{"compound": "orthorhombic ordered Hf₀.₂₅Zr₀.₇₅O₂", "space_group": "Amm2, #38", "system": "(001) plane strained biaxially by +1.5%, remaining dimensions unchanged", "method": "HSE06@PBE", "computed VBM–CBM gap [eV]": 5.90}
{"compound": "trigonal In₃P₂Sb", "space_group": "P3m1, #156", "method": "LDA", "remark": "doubtful", "C13 [GPa]": 34.99, "C33 [GPa]": 113.6, "C44 [GPa]": 23.89}
{"compound": "tetragonal WGeSi", "space_group": "I4mm, #107", "method": "r2SCAN", "density of electronic states g(E) within roughly 0.2 eV on either side of the Fermi level [states/eV per atom]": 0.102}
{"compound": "La2YTi3O9", "space_group": "P-3m1", "method": "revPBE", "density of electronic states g(E) within roughly 0.4 eV on either side of the Fermi level [states/eV per atom]": 0.419}
{"compound": "hexagonal Cs₂Zn₃N₂Se", "space_group": "P6/mmm, #191", "method": "PBE", "volume [Å^3/atom]": 30.9}
{"compound": "NaCoTi2O6", "space_group": "P4mm", "method": "PBE+U", "largest atomic spin magnetic moment [μ_B]": 1.840}
{"compound": "monoclinic B₃V₃N₈", "space_group": "Pm, #6", "method": "LDA", "computed smallest valence-to-conduction band gap at the same k-point [eV]": 0.756}
{"compound": "Heusler Co₂FeSi", "method": "PBE", "frequency of the lowest Γ-point optical mode (negative values denote imaginary frequencies) [cm^-1]": 251.8}
{"compound": "orthorhombic ordered In₀.₅Al₀.₅As₀.₅Sb₀.₅", "space_group": "Ima2, #46", "system": "ordered variant in Ima2", "method": "PBEsol", "E − E(Pm ordering) [meV atom⁻¹]": -4.019}
{"compound": "tetragonal Tl₂SbBi", "space_group": "P4/mmm, #123", "system": "P = 6 GPa", "method": "vdW-DF2", "frequency of the lowest Γ-point optical mode (negative values denote imaginary frequencies) [cm^-1]": -43.35}
{"compound": "trigonal MoReS₂Se₂", "space_group": "P3m1, #156", "method": "LDA", "formation energy from the elements [eV per atom]": -0.61}
{"compound": "orthorhombic Cd₃Mg₃S₅Se", "space_group": "Pmm2, #25", "method": "PBEsol", "elastic-constant Debye temperature TD [K]": 373.1}
{"compound": "rhombohedral LiGaNCl", "space_group": "R3m, #160", "method": "PBE+D3(BJ)", "remark": "doubtful", "mh* (harmonic average over directions) [mₑ]": 0.843}
{"compound": "In2SbAs", "space_group": "P-4m2", "system": "+3% biaxial strain in the (001) plane", "method": "PET-OMAD-S (machine-learned potential)", "strain energy per atom [meV atom⁻¹]": 9.564, "mean in-plane stress σ∥ (positive = tensile) [GPa]": 1.558}
{"compound": "orthorhombic YReFe₂Si₂", "space_group": "Cmmm, #65", "method": "PBE", "formation energy from the elements [eV per atom]": -0.46}
{"compound": "Na2Cd3Se4", "space_group": "P-43m", "method": "PBEsol", "remark": "doubtful", "low-frequency dielectric constant": 10.1}
{"compound": "chalcopyrite CdSiAs2", "space_group": "I-42d", "system": "+3% biaxial strain in the (001) plane", "method": "PBE+D3(BJ)", "strain energy per atom [meV atom⁻¹]": 9.904, "mean in-plane stress σ∥ (positive = tensile) [GPa]": 2.106}
{"compound": "CdNiO2", "space_group": "R-3m", "system": "-1.2% biaxial strain in the (0001) plane", "method": "PBE", "strain perpendicular to the (0001) plane [%]": 1.334}
{"compound": "monoclinic MoP₂", "space_group": "C2/m, #12", "system": "shear strain of +2.25% between the [010] and [001] directions", "method": "LDA", "density of electronic states g(E) within roughly 0.2 eV on either side of the Fermi level [states/eV per atom]": 0.248}
{"compound": "orthorhombic La₂ScAl₃S₉", "space_group": "Cmmm, #65", "system": "P = 6 GPa", "method": "MACE-MPA-0 (machine-learned potential)", "volume [Å^3/atom]": 19.0}
{"compound": "monoclinic Au₉InSn₂", "space_group": "P2, #3", "system": "+3.6% (001) biaxial strain", "method": "r2SCAN", "unit-cell edge length a [Å]": 5.927, "lattice parameter b [Å]": 5.374, "lattice constant c [Å]": 7.288, "crystal density [g cm⁻³]": 15.32, "average nearest-neighbor distance [Å]": 2.870, "distance from indium to the closest atom in its first coordination shell [Å]": 2.892}
{"compound": "trigonal GeC₅", "space_group": "P3m1, #156", "method": "GW (G₀W₀@PBE)", "computed VBM–CBM gap [eV]": 1.71}
{"compound": "cubic CsBi₂", "space_group": "Fd3̄m, #227", "method": "LDA", "volume [Å^3/atom]": 35.9}
{"compound": "hexagonal Li₆CTe", "space_group": "P6̄m2, #187", "method": "PBE", "frequency of the lowest Γ-point optical mode (negative values denote imaginary frequencies) [cm^-1]": -149.7}
{"compound": "Al7P6As", "space_group": "Cm", "method": "PET-MAD-S 1.6 (machine-learned potential)", "frequency of the lowest Γ-point optical mode (negative values denote imaginary frequencies) [cm^-1]": 91.94}
{"compound": "tetragonal Pt₄AgLiIn₂", "space_group": "P4/mmm, #123", "system": "fixed Pt₄AgCuIn₂ cell", "method": "revTPSS", "computed VBM–CBM gap [eV]": 0.00}
{"compound": "orthorhombic ordered Hf₀.₅Ti₀.₅WO₄", "space_group": "Pmmm, #47", "method": "r2SCAN", "volume [Å^3/atom]": 11.4}
{"compound": "Sn3SeS5", "system": "sheet", "method": "MS2", "remark": "doubtful", "ionisation energy [eV]": 6.76}
{"compound": "monoclinic NbMo₃N₄", "space_group": "C2/m, #12", "system": "+1% (010) biaxial strain", "method": "r2SCAN", "density of electronic states g(E) within roughly 0.4 eV on either side of the Fermi level [states/eV per atom]": 0.435}
{"compound": "H₂ZnO₂", "system": "isolated sheet", "method": "r2SCAN", "remark": "without LO-TO splitting", "top zone-centre optical mode [cm^-1]": 3867}
{"compound": "rhombohedral YSc₃InN₅", "space_group": "R3m, #160", "method": "LDA", "computed smallest valence-to-conduction band gap at the same k-point [eV]": 1.194}
{"compound": "Ca2ScNbO6", "space_group": "P4/mmm", "system": "on the lattice of Sr2ScNbO6", "method": "r2SCAN", "average nearest-neighbor distance [Å]": 2.128, "mean distance between the calcium site and the 12 closest atoms [Å]": 2.885}